cubic ScCo3B [#221] was studied in r²SCAN, where its formation energy equals -0.29 eV per atom. Within SCAN+rVV10, TaRh2Zn [I4/mmm] is found to have a formation energy of -0.67 eV per atom. orthorhombic AlGa3N2AsSb [#25] was studied in PET-MAD-S 1.6 (machine-learned potential), where its formation energy equals -0.17 eV per atom. Within PBEsol, trigonal ordered Hg0.25Zn0.75Se [#156] is found to have a formation energy of -0.53 eV per atom. Within PBEsol, hexagonal YHfB4 [#191] is found to have a formation energy of -0.87 eV per atom. Within PET-OMAD-S+D3(BJ) (machine-learned potential), monoclinic CdZn4S2Te3 [#8] is found to have a formation energy of -0.49 eV per atom. MgIn2HfO6 [R3] was studied in SCAN (remark: doubtful: it includes the strain energy of another functional's geometry), where its formation energy equals -2.67 eV per atom. tetragonal KNaCdTe2 [#119] was studied in r²SCAN, where its formation energy equals -0.94 eV per atom. monoclinic Ba2SrAu3O6 [#12] was studied in r2SCAN+D3(BJ)-ATM, where its formation energy equals -1.50 eV per atom. Within PBEsol, monoclinic BaMgB2O5 [#5] is found to have a formation energy of -2.74 eV per atom. Within r²SCAN, ScTiFe4 [F-43m] (remark: doubtful) is found to have a formation energy of -0.22 eV per atom. α-MgCl2 [R-3m] was studied in RPA@r2SCAN, where its formation energy equals -2.19 eV per atom. In experiments on it, the formation enthalpy is -641.3 kJ/mol (chlormagnesite, 298.15 K). tetragonal CsNbO3 [#99] was studied in AM05, where its formation energy equals -2.42 eV per atom. Within r2SCAN+rVV10, trigonal MgYCu2Ga2 [#164] is found to have a formation energy of -0.43 eV per atom. Within PBEsol, LaAlGe [P-6m2] is found to have a formation energy of -0.73 eV per atom. orthorhombic Cd3Y6Al2In [#71] was studied in r²SCAN, where its formation energy equals -0.48 eV per atom. Within PBEsol, trigonal ZnIr2Sn2 [#164] is found to have a formation energy of -0.20 eV per atom. Within HSE06, hexagonal TiNbWN3 [#174] (remark: doubtful: it includes the strain energy of another functional's geometry) is found to have a formation energy of -1.17 eV per atom. Within rVV10, monoclinic La2GaSbTe6 [#8] is found to have a formation energy of -0.76 eV per atom. tetragonal YTiGe [#129] was studied in r²SCAN, where its formation energy equals -0.80 eV per atom. tetragonal Li2Ag2TiS4 [#121] was studied in r2SCAN+D3(BJ), where its formation energy equals -1.11 eV per atom. monoclinic Ca2AuCu3 [#8] was studied in PET-OMat-S (machine-learned potential), where its formation energy equals -0.31 eV per atom. Within PBEsol, kutnohorite CaMnC2O6 is found to have a formation energy of -1.90 eV per atom. cubic Cu3Ti [#225] was studied in revTPSS, where its formation energy equals -0.06 eV per atom.